Calculated properties

r2SCAN gives yttrium palladium platinum boride (Y2Pd4Pt2B) in I4/mmm an optical absorption per unit volume of a small spherical particle in water between 400 and 700 nm of 13 μm²/μm³ and an optical absorption per unit volume of a small spherical particle in water between 700 and 1350 nm of 5.3 μm²/μm³.

r2SCAN predicts that L12 MnNi3 in Pm-3m has an ε_2^inter(0.5 eV) of 11, an ε_2^inter(0.75 eV) of 36, an ε_2^inter(1 eV) of 24, an ε_2^inter(1.25 eV) of 29, an ε_2^inter(1.5 eV) of 22 and an ε_2^inter(2 eV) of 29.